Computed values

[PBEsol+U] ScCu2InO4 (C2/m) (remark: doubtful): hole conductivity effective mass (directional harmonic mean) = 2.886 m0